Simulation summary

rutile GeO2 [P42/mnm], interstitial F / hybrid DFT (HSE06) / nearest-neighbor F-Ge distance (charge state +1): 1.85 Å / nearest-neighbor F-O distance (charge state -1): 2.13 Å
wurtzite-type GaN with zinc substituted on 8.33% and germanium on 8.33% of the cation sites, 0 GPa, Ga40Zn4Ge4N48 quasirandom supercell, single configuration, one polar domain / r2SCAN+rVV10 (remark: not checked against measurements) / elastic stiffness constant C11: 354 GPa / elastic stiffness constant C12: 134 GPa / elastic stiffness constant C13: 98 GPa / elastic stiffness constant C33: 388 GPa / elastic stiffness constant C44: 93 GPa